When atomic H adsorbed on Si-terminated C54-TiSi2(111) precovered with 17.6 H per nm² (surface cell area 1.36 nm²) is calculated with rev-vdW-DF2 (remark: the surface itself rearranges; the layer has a lower arrangement that the search missed; the search may have missed a lower arrangement of the layer; may include a further rebuilding of the surface), the shortest H–Si bond length between adsorbate and surface is 1.65 angstrom and the shortest H–Ti bond length between adsorbate and surface is 1.85 angstrom.
When atomically adsorbed hydrogen on I-covered NiSi2(111) (Si-terminated, initial I coverage 6.1 per nm²) (surface cell area 1.15 nm²) is calculated with rev-vdW-DF2, the shortest H–Si bond length between adsorbate and surface is 1.50 angstrom.